First-principles data

Q: What does DD-RSH-CAM give for Ba on Al's site in Al7BN8 (Cm) (an ordered alloy, on the 4b site with 4 N neighbours at a mean 1.90 Å)?
A: The distance from the Ba atom to its nearest neighbour, N (charge +3) is 2.43 Å, the displacement of the Ba atom from the lattice site (charge +3) is 0.82 Å, the distance from the Ba atom to its nearest neighbour, N (charge +2) is 2.41 Å, the displacement of the Ba atom from the lattice site (charge +2) is 0.80 Å, the distance from the Ba atom to its nearest neighbour, N (charge 0) is 2.33 Å and the displacement of the Ba atom from the lattice site (charge 0) is 0.24 Å.